DFT results

Calculations on the elementary step *CH₃NH₂ → *CH₃NH + *H on the Ni/Si-terminated (010) facet of NiSi in the cell setting with b < a < c with r2SCAN+rVV10//rev-vdW-DF2 (remark: the same calculation in rev-vdW-DF2 missed its lab check) yield an activation barrier from the adsorbed reactant of 0.65 eV and an energy of the transition state relative to the gas-phase reactant of -0.99 eV.